Simulation summary

Within r2SCAN ΔSCF on r2SCAN+rVV10 geometries, a surface Co atom (bonded to 9 Co, and to P of the adsorbate; level with the adsorbate-free surface's top heavy atom; one of 3 alike) beside reacted PCl3 (split into P (on Co) and 3 × Cl (on Co)) on pristine Co(0001) (adsorbed at a surface density of 1.19 × 10¹⁴ per cm²) (remark: its lab check passed, but had no case like this; other products may be lower; about the mean of a spin-split line) is found to have a Co 2p3/2 binding energy shift relative to the substrate peak of -0.07 eV, an initial-state contribution to the Co 2p3/2 core-level shift relative to the substrate peak of -0.04 eV and a final-state (screening) contribution to the Co 2p3/2 binding energy shift from the substrate line of -0.03 eV.